DFT (PBEsol) gives the band of the bend of CH bonded to two C (mixed with the C-C stretch of CH bonded to two C; O-C stretch of CH3 bonded to O; the 3rd highest in wavenumber of 8 such; one mode per cell) at the reacting site after the step O-H* + SiPh(OMe)3 → O-SiPh(OMe)2* + MeOH on α-cristobalite SiO2(101) surface with 4.9 single silanol groups per nm² (1.6 nm² cell) (remark: not checked against measurements; another conformer than in r2SCAN+rVV10; the product may have lower forms) an infrared intensity per cell for polarization perpendicular to the surface of 7.3 km/mol.